{"compound": "the reaction EtCpH* → (EtCp)* + H* on Ir(100)", "system": "EtCpH: 1-ethylcyclopentadiene", "method": "harmonic transition-state theory on optB88-vdW//rev-vdW-DF2", "remark": "the same calculation in rev-vdW-DF2 missed its lab check on barriers", "log10 of the forward rate constant in s⁻¹ (200 °C)": 10.3, "log10 of the forward rate constant in s⁻¹ (300 °C)": 10.9, "log10 of the forward rate constant in s⁻¹ (400 °C)": 11.3, "log10 of the backward rate constant in s⁻¹ (300 °C, per site at unit coverages)": 3.4, "log10 of the reaction probability per collision from the gas (300 °C)": 0.0}
{"compound": "Rh(100): Rh(C2H4)(acac)* -> Rh(C2H4)* + acac*", "system": "acac: acetylacetonate", "method": "harmonic transition-state theory on RPBE//rev-vdW-DF2", "log10 of the forward rate constant in s⁻¹ (200 °C)": 7.8, "log10 of the forward rate constant in s⁻¹ (300 °C)": 8.7, "log10 of the forward rate constant in s⁻¹ (400 °C)": 9.3, "log10 of the backward rate constant in s⁻¹ (300 °C, per site at unit coverages)": 7.9}